First-principles data

Crystal  Symmetry  Functional  Mean distance from Ba to its nearest neighbour [Å]  Mean distance from Sr to its nearest neighbour [Å]
monoclinic BaSrLa2N2Se2  Pc  r2SCAN  2.829  2.701